Calculated properties

Q: What does optPBE-vdW give for tetragonal AgCuHgGeTe4 (I-4)?
A: The formation energy per atom is -0.07 eV/atom.

Q: What does vdW-DF2 give for trigonal LaLiCdAs2 (P3m1)?
A: The formation energy per atom is -0.94 eV/atom.

Q: What does RPA@PBEsol give for trigonal Fe2Mn (P-3m1) (remark: doubtful: it includes the strain energy of another functional's geometry)?
A: The formation energy per atom is 0.13 eV/atom.

Task: estimate the r²SCAN result for triclinic FeRh2Te4 (P-1).
Answer: formation energy per atom -0.32 eV/atom

Q: What does PBEsol give for orthorhombic CuCoSnS4 (Imma)?
A: The formation energy per atom is -0.46 eV/atom.

Task: estimate the SCAN result for monoclinic Ga4NP2As (Cm) (remark: doubtful: it includes the strain energy of another functional's geometry).
Answer: formation energy per atom -0.33 eV/atom

Q: What does LDA give for tetragonal CO2 (P42/mnm) (remark: doubtful: it includes the strain energy of another functional's geometry)?
A: The formation energy per atom is -1.40 eV/atom.

Task: estimate the rev-vdW-DF2 result for trigonal Hf4SnS9Te (P3m1).
Answer: formation energy per atom -1.39 eV/atom